DFT results

CsCl-type CoSi [Pm-3m], In substituting for Co, 12.5% In; hybrid DFT (HSE06) (remark: doubtful); net spin moment of the cell: 3.564 μB
CuAlCl4 [I-4], Zn substituting for Cu, 20% Zn; DFT (r2SCAN); net spin moment of the cell: 1 μB; largest spin moment on one atom: 0.444 μB
Co$_4$NiSi$_{10}$ [I4/mmm], Mn on the Co site (site 1 of 2), x_Mn = 12.5%; v2-sregTM (remark: doubtful); net spin moment of the cell: 1.558 μB; largest spin moment on one atom: 1.298 μB
TaCl$_4$ [C2/m], neutral Cl monovacancy (site 1 of 3), calculated in a cell of 40 atoms; r2SCAN+D3(BJ); net spin moment of the cell: 1 μB; largest spin moment on one atom: 0.192 μB